DFT results

Calculations on V3CrTe6 (No. 148) with DFT-PBE (remark: doubtful: the cell and its end members may not have kept one structure) yield a ΔE_mix vs. R-3 V2Te3 and R-3 Cr2Te3 of -3.726 meV/atom.